| Formula | Symmetry | Case | Method | Remark | Result |
|---|---|---|---|---|---|
| bare NiAl(110) surface | - | C atom (bonded to H and 2 C, and to Ni of the surface) of intact adsorbed MgCp2, at a coverage of 1.08/nm² | PBEsol ΔSCF on r2SCAN+rVV10 geometries | not checked against measurements; partly dissociated, with a bond stretched by over 18% | core-level C 1s binding-energy shift (relative to C bonded to H, 2 C and Mg in gaseous MgCp2, after adding the adsorbate-free surface's work function) -1.13 eV |
| cyclo[CCCCH(O)CH] adsorbed on Ru(10-15) | - | - | rev-vdW-DF2 | - | Bader net charge Q_ads -1.58 e; work function change upon adsorption at one adsorbate per 1.35 nm² -0.16 eV; ω_max of the adsorbate (harmonic) 3059 cm-1 |
| In-Ga-Zn oxide (amorphous, 1:3:2 metal atomic ratio) | - | O atom (bonded to 1 In and 2 Ga; 2.62 Å from the defect) at an O vacancy holding two H (charge 0; as two H on metals; the missing O was bonded to 1 Ga and 3 Zn; nearest metals Ga at 1.8 Å, Zn at 2.0 Å, Zn at 2.2 Å, Zn at 2.2 Å and Ga at 3.0 Å) | DFT-r2SCAN | such values missed their lab check; a learned potential made the glass; the sign means little, as η is near 1 | nuclear quadrupole coupling constant C_Q of ¹⁷O -4.77 MHz; η (EFG) 0.91 |
| amorphous AlF3 | - | ligand transfer F* + Si(CH3)4 → CH3* + SiF(CH3)3, which hands CH3 to a top Al atom (originally bonded to 5 F), 1.39 nm² cell | HSE06-D3(BJ)//r2SCAN+rVV10 | r2SCAN+rVV10 missed its lab check on barriers; a lower path may exist; one site of one small amorphous model | ΔE‡ relative to the adsorbed state 2.04 eV; TS energy relative to separated reactants 1.33 eV; reverse barrier from the adsorbed products 1.40 eV |
| ferroelectric LiNbO3 | R3c | Cr on Nb's site | DD-RSH-CAM | - | shortest Cr–O bond length, q = -2 1.96 Å; chromium displacement from the lattice site in the -2 charge state 0.13 Å; shortest Cr–O bond length, q = -3 1.96 Å; chromium displacement from the lattice site in the -3 charge state 0.14 Å |
| ScSi | Cmcm | scandium self-interstitial | PBEsol + defect scattering theory | not checked against measurements; another form has nearly the same energy | Tr(Δρ0)/(3c) (c → 0) 40.2 μΩ cm per at.% |
| H-passivated Ge(001) (2×1) in which the first atom's dimer partner is one Sb atom | - | reaction H* + H* → H2(g) (recombinative desorption) at neighbouring atoms of two dimers in one row (Ge-H and Ge-H), hydrogen-free antimony atom, 2.56 nm² lateral cell | transition-state theory on rev-vdW-DF2//r2SCAN+rVV10 | r2SCAN+rVV10 missed its lab check on barriers | decadic logarithm of the kinetic constant for passing over the barrier, k in s⁻¹, at 300 °C 1.9; decadic logarithm of the kinetic constant for passing over the barrier, k in s⁻¹, at 400 °C 3.6; decadic logarithm of the kinetic constant for passing over the barrier, k in s⁻¹, at 500 °C 4.8 |
| ZrO2 in the polar orthorhombic (Pca2₁) phase with anion-site N (3.12%) and compensating vacancies on 1.56% of the O sites | - | epitaxial (001) film, in-plane biaxial strain of +2%, Zr32O61N2 supercell | DFT-PBEsol | not checked against measurements | unit-cell parameter a 5.357 Å; lattice constant b 5.155 Å; c 5.027 Å |
| OH-covered Cu2O(100) (5.6 bridging OH per nm²), a model for native Cu oxide | - | reaction [C6H6N]* + Hf(NMe2)4 → NMe2* + [C6H6N]Hf(NMe2)3 (Hf(NMe2)4 = tetrakis(dimethylamido)hafnium) at a full inhibitor layer of aniline (bound by aniline + OH* → C6H6N* + H2O; 4.2 per nm²), supercell area of 1.43 nm² | HSE06-D3(BJ)//r2SCAN+rVV10 | not checked against measurements; a surface atom is drawn up, over an unknown barrier; an inhibitor lifts off the surface, over an unknown barrier; from a constrained structure, not a true saddle | TS energy relative to separated reactants 3.68 eV; ΔE‡ (from the adsorbed state) 4.43 eV |
| addition channel of the gas-phase MoOF4 + HCl reaction leading to Mo(OH)ClF4 | - | - | r2SCAN-D4//ωB97X-D3(BJ) | not checked against measurements | 298 K activation enthalpy for the singlet channel measured from the separated-reactant asymptote 79.8 kJ mol⁻¹ |
| H_i defect in amorphous In-Zn oxide, cation ratio In:Zn = 5:1 | - | sample #1, 174 atoms | HSE06 + transition-state theory with r2SCAN prefactors | a learned potential made the glass; the activation energy is too high, to judge by measurements | activation energy for defect diffusion (charge +1, 100–400 °C) 1.09 eV; base-10 logarithm of the diffusivity prefactor D0 in cm²/s in the +1 charge state, 100–400 °C -2.4 |
| cleavage of the Ti–O bond by HF in water for the TiF3-OTi(OH)3 cluster model of TiO2 | - | pathway with the entering group first bound to the metal, at 1 M etchant with 3 more explicit waters | PBE0-D3(BJ)/SMD//B3LYP-D4 | this method missed its lab check; the change with temperature is unreliable; rough, as its top isn't a saddle; the metal has fewer neighbors than in many solids, so may react far more easily than its film; the metal may hold too few waters; ωB97M-V's barriers on metals are below measured ones; forms with a further bridge, which can be much lower, were left out | log10 of the Eyring rate constant per bond (s⁻¹) at 80 °C and 1 M etchant 5.8 |
| YPb3 | Pm-3m | r2SCAN structure | DFT-PBEsol | - | ballistic conductance per unit area across the (001) plane 0.748 ×10¹⁵ S/m²; ballistic conductance per unit area across the (110) plane 0.723 ×10¹⁵ S/m²; ballistic conductance per unit area across the (111) plane 0.716 ×10¹⁵ S/m² |
| gas-phase dissociation AlF3(OMe2)⁺ (in loosely held pieces) → AlF3 + Me2O⁺ | - | - | ωB97M-V//ωB97X-D3(BJ) | not checked against measurements | fragmentation energy at 0 K 0.31 eV |
| crystalline GaAs (F-43m) containing 6.25 B_Ga impurities per hundred Ga sites (1.4×10²¹ cm⁻³) | - | neutral dopants arranged periodically, cell fixed to the undoped r2SCAN cell | DFT-r2SCAN | - | mean lattice strain Δa/a on cell relaxation -0.962 %; linear lattice strain per unit dopant concentration -7.01 Å³ |
| Mo | Im-3m | substrate-free layer, 0.67 nm thick, parallel to the (110) plane, slab of 3 atomic layers, ordered N adlayer (7.1 atoms/nm²) on the top surface, 300 K, transport along [001] | PBEsol on rescaled r2SCAN geometries | not checked against measurements | ballistic conductance per width G/W at -0.2 eV relative to the Fermi level 8.90 G₀/nm; ballistic conductance per width G/W at -0.1 eV relative to the Fermi level 8.43 G₀/nm; ballistic conductance per width G/W at +0.1 eV relative to the Fermi level 8.29 G₀/nm; ballistic conductance per width G/W at +0.2 eV relative to the Fermi level 8.37 G₀/nm |
| ZrO2(-111) (monoclinic, hydroxylated, bridging OH at 4.5 nm⁻²) | - | C atom (in C2F3O2; bonded to 2 O and C) of reacted CF3COOH (split into C2F3O2 (on Zr) and H (on O)), at a coverage of 0.75/nm² | HSE06 ΔSCF on r2SCAN+rVV10 geometries | not checked against measurements; other products may be lower; less sure, as electrons probably drifted into a level that the hole pulls down | C 1s binding energy minus that of C bonded to 2 O and C in gaseous CF3COOH -2.34 eV |
| monoclinic HfO2 | P21/c | hafnium-site indium, charge 0, spin 1/2, about C1 symmetry, nucleus: Hf with 7 O at 2.07 to 2.18 Å, 2.07 Å from the atom with the most spin | DFT-HSE06 | a lower, rearranged state exists; the isotropic part lacks core polarization | hafnium-177 hyperfine interaction tensor eigenvalue closest to zero -20.7 MHz; ¹⁷⁷Hf HFC principal value Aii (second largest in magnitude) -22.6 MHz; ¹⁷⁷Hf principal hyperfine coupling constant (largest in magnitude) -23.2 MHz |
| a-HfO2/a-InGa3Zn2O8 interface with a nearby oxygen vacancy | - | 0.9 Å from interface 2 in a-HfO2, coordinated by 2 Hf and 1 Zn | HISS | one site in one model; not converged with the cell's size; a lower structure may be missing; the same calculation in HSE06 missed its lab check | effective correlation energy U_eff at charge state +1 -0.87 eV |
| amorphous Al2O3 with 7.2 OH per nm² | - | CF3COOH adsorbed, 1.11 nm² cell, gas at 10 Pa | transition-state theory on rev-vdW-DF2//r2SCAN+rVV10 | not checked against measurements; one patch of a glass that a learned potential made; the slab has a lower form | common logarithm of the fraction of sites occupied by the intact molecule at equilibrium at 250 °C, disregarding reactions -2.3 |
| intermediate of the gas-phase reaction MoO2Br2 + SiH3OSiOSiH3 → MoO2(SiBr(OSiH3)2)Br | - | singlet, with both the old and the new bonds; second reactant: a molecular model of a twofold Si, which is a silylene; surface modeled: silica | ωB97X-D3(BJ) | - | Mo–Br distance (bond broken in the reaction) 2.75 Å; MBO(Mo–Br) for the bond broken during the reaction 0.50; Mo–Si distance (bond formed in the reaction) 2.47 Å; Mo-Si MBO (bond formed on reaction) 0.87; Si–Br distance (bond formed in the reaction) 2.32 Å; Si-Br MBO (bond formed on reaction) 0.82 |
| H_i defect in amorphous Ga-Zn oxide, cation ratio Ga:Zn = 2:1 | - | averaged over all O with 3 Ga and 1 Zn nearest neighbours | DFT-r2SCAN | a learned potential made the glass; not checked against measurements | ΔE_site relative to the average oxygen site (charge +1) 0.26 eV |
| Al(N(CH3)2)2Cl* → Al(N(CH3)2)2* + Cl* on the Al-terminated Al3Ta(110) surface | - | - | r2SCAN+rVV10//rev-vdW-DF2 | the same calculation in rev-vdW-DF2 missed its lab check; the top lies below the separated reactants or products | activation barrier relative to the adsorbed reactant 0.71 eV; apparent activation barrier, referenced to the gas-phase reactant -2.61 eV |
| wurtzite CoO(0001) with 5.7 bridging OH per nm² (a model of cobalt's native oxide) | - | reaction Ru(EtCp)2 → C14H17Ru* + H* (by C-H scission, and then H2O leaves to the gas, taking the surface's OH with it; Ru(EtCp)2 = bis(ethylcyclopentadienyl)ruthenium), 1.40 nm² cell, gas at 10 Pa | transition-state theory on optB88-vdW//r2SCAN+rVV10 | r2SCAN+rVV10 missed its lab check on sticking probabilities; an approximate top, which may be no true saddle; an upper limit; other bonds change too; this method nearly closes the oxide's gap | log10 of the site-normalized net reaction rate in s⁻¹ at 150 °C, with competing channels neglected -0.3; log10 of the site-normalized net reaction rate in s⁻¹ at 250 °C, with competing channels neglected 0.3; log10 of the site-normalized net reaction rate in s⁻¹ at 350 °C, with competing channels neglected 0.6; log10 of the site-normalized net reaction rate in s⁻¹ at 450 °C, with competing channels neglected 0.7 |